Simulation summary

According to MACE-MPA-0+D3(BJ) (machine-learned potential), layered hexagonal AlN (under 10 GPa) has a Hill-averaged shear modulus G_H of 133.6 GPa, a Hill-averaged Young's modulus of 344.1 GPa and a ΔH relative to the wurtzite (B4) phase of 56.81 meV atom⁻¹. In experiments on AlN (P63mc) at ambient pressure, the shear modulus is 126 GPa (ceramic, hot-pressed). In experiments on AlN (hexagonal, P63mc) at ambient pressure, the Young's modulus is 310 GPa.

At the MACE-MPA-0 (machine-learned potential) level, YSc2Al2N5 (R3m) shows a Hill-averaged shear modulus G_H of 122.6 GPa, a Hill-averaged Young's modulus of 306.1 GPa, an elastic constant C11 of 383.2 GPa, an elastic constant C12 of 139.7 GPa, an elastic constant C13 of 85.44 GPa and an elastic constant C33 of 437.1 GPa.

At the PET-OMAD-S (machine-learned potential) level, ordered Ba0.5Sr0.5Mo0.5W0.5O4 (I-4) shows a Hill-averaged shear modulus G_H of 27.44 GPa, a Hill-averaged Young's modulus of 72.03 GPa, an elastic constant C11 of 103.6 GPa, an elastic constant C12 of 56.69 GPa, an elastic constant C13 of 43.36 GPa and an elastic constant C33 of 88.02 GPa.

According to PET-OMAD-S (machine-learned potential), In5AlN4As2 (Cm) has a Hill-averaged shear modulus G_H of 40.06 GPa, a Hill-averaged Young's modulus of 105.2 GPa, a Voigt-Reuss-Hill Poisson ratio ν_VRH of 0.313, a calculated Vickers hardness (empirical relation) of 6.049 GPa, a polycrystalline P-wave velocity of 4.907 km s⁻¹ and a transverse sound velocity v_t of the polycrystalline aggregate of 2.558 km s⁻¹.

According to PET-OMat-S (machine-learned potential), LaRhGa3 (I4mm) has a Hill-averaged shear modulus G_H of 23.35 GPa, a Hill-averaged Young's modulus of 63.67 GPa, an elastic constant C11 of 110.3 GPa, an elastic constant C12 of 45.37 GPa, an elastic constant C13 of 69.09 GPa and an elastic constant C33 of 123.3 GPa.

At the GGA-PBEsol level, NaAgF2 (P4/mmm) shows a Hill-averaged shear modulus G_H of 15.06 GPa, a Hill-averaged Young's modulus of 41.82 GPa, an elastic constant C11 of 77.92 GPa, an elastic constant C12 of 63.42 GPa and an elastic constant C13 of 43.86 GPa.

At the r²SCAN level, Cd2SSe (R3m) shows a Hill-averaged shear modulus G_H of 16.26 GPa, a Hill-averaged Young's modulus of 44.48 GPa, an elastic constant C11 of 83.22 GPa, an elastic constant C12 of 44.80 GPa and an elastic constant C13 of 39.99 GPa.

At the MACE-MPA-0 (machine-learned potential) level, GdAuSn (F-43m) (constrained to the ScAuSn lattice) shows a Hill-averaged shear modulus G_H of 42.53 GPa, a Hill-averaged Young's modulus of 116.3 GPa, an elastic constant C11 of 203.9 GPa, an elastic constant C12 of 118.0 GPa, an elastic constant C44 of 42.24 GPa and a Voigt-Reuss-Hill Poisson ratio ν_VRH of 0.368.

At the MACE-MPA-0 (machine-learned potential) level, ordered Sn0.4Ge0.6Te (C2/m) shows a Hill-averaged shear modulus G_H of 25.49 GPa and a Hill-averaged Young's modulus of 63.86 GPa.

At the MACE-MPA-0 (machine-learned potential) level, ScFePd (Imma) shows a Hill-averaged shear modulus G_H of 39.78 GPa, a Hill-averaged Young's modulus of 105.0 GPa, a Voigt-Reuss-Hill Poisson ratio ν_VRH of 0.320, a polycrystalline P-wave velocity of 4.606 km s⁻¹, a transverse sound velocity v_t of the polycrystalline aggregate of 2.370 km s⁻¹ and a θ_D from elastic constants of 312.3 K.

At the PET-MAD-S 1.6 (machine-learned potential) level, Zr2SiAs (Pmn2_1) shows a Hill-averaged shear modulus G_H of 49.16 GPa and a Hill-averaged Young's modulus of 128.7 GPa.

According to PET-OMAD-S (machine-learned potential), Sc4Ga3PN8 (Pm) has a Hill-averaged shear modulus G_H of 49.67 GPa, a Hill-averaged Young's modulus of 134.0 GPa, a Voigt-Reuss-Hill Poisson ratio ν_VRH of 0.349, a polycrystalline P-wave velocity of 6.918 km s⁻¹, a transverse sound velocity v_t of the polycrystalline aggregate of 3.331 km s⁻¹ and a θ_D from elastic constants of 482.5 K.